{"compound": "Ti4LiCu", "space_group": "Cmmm", "method": "PBEsol", "remark": "doubtful: it relaxed to a cell whose proportions differ from the given one's by over 8%", "average volume per atom [Å3/atom]": 15.3}
{"compound": "Ga₃NAs₂", "space_group": "P3m1", "system": "+1.2% biaxial strain parallel to (101̄0)", "method": "r2SCAN", "remark": "without LO-TO splitting", "ω_max(Γ) [1/cm]": 570}
{"compound": "Ca₂NbO₃", "space_group": "C2/m", "method": "HSEsol", "remark": "doubtful: a missing or small moment may come from starting with too little spin, or none", "calculated electronic band gap [eV]": 0.00}
{"compound": "MgZn₃S₃Se", "space_group": "Amm2", "method": "PET-OMAD-S (machine-learned potential)", "average volume per atom [Å3/atom]": 20.8}